Calculated properties

When CuGeO2 in Cmc21, No. 36 is calculated with SevenNet-l3i5 (machine-learned potential) (remark: without LO-TO splitting), the top optical phonon is 537 cm-1.